Simulation summary

r²SCAN gives HfVCSi (space group R3m) a formation energy per atom of -0.54 eV atom⁻¹.